DFT results

[LAK on r2SCAN geometries] low-density a-InGaZnO4 (ρ = 5.53 g/cm³), Zn atom (neighbours O at 2.04, 2.12, 2.24 and 2.25 Å; H at 1.64 Å; nearest metal Ga at 2.92 Å; 1.64 Å from the defect) at interstitial H (charge -1; as H on metal; nearest metals Zn at 1.6 Å, Ga at 2.0 Å, Zn at 3.0 Å, Zn at 3.1 Å and In at 3.2 Å) (remark: such values missed their lab check; a learned potential made the glass; usually not the lowest form at this charge): ⁶⁷Zn quadrupole coupling C_Q (eQV_zz/h) = -23.3 MHz, EFG tensor asymmetry = 0.32